Calculated properties

At the DFT-PBEsol level, Co$_5$Ru$_3$Si$_8$ in #146 shows a density of states within about 0.4 eV of the Fermi level of 0.604 states/eV per atom, a spin polarisation near the Fermi level of -4.24 % and a largest spin moment on one atom of 0.214 μB.